r²SCAN with spin–orbit coupling predicts that PtK₂Te₂ [#71] has a valence spin splitting of 0.00 meV, a valence spin splitting coefficient α of 0.00 eV Å, a conduction spin splitting of 0.00 meV and a conduction spin splitting coefficient α of 0.00 eV Å. r²SCAN with spin–orbit coupling predicts that PbNaIF₂ [#63] has a valence spin splitting of 0.00 meV, a valence spin splitting coefficient α of 0.00 eV Å, a conduction spin splitting of 0.00 meV and a conduction spin splitting coefficient α of 0.00 eV Å.